First-principles data

KGdIrH6 (space group F-43m, No. 216); r2SCAN; volume 11.4 Å³ per atom
ordered LuOI0.5Br0.5 (space group Pmm2, No. 25); rev-vdW-DF2; volume 24.2 Å³ per atom
Na5Co2Al3O10 (space group R-3m, No. 166); r2SCAN+rVV10; volume 9.3 Å³ per atom
ThMg2C2 (space group P-3m1); r2SCAN+rVV10; volume 15.7 Å³ per atom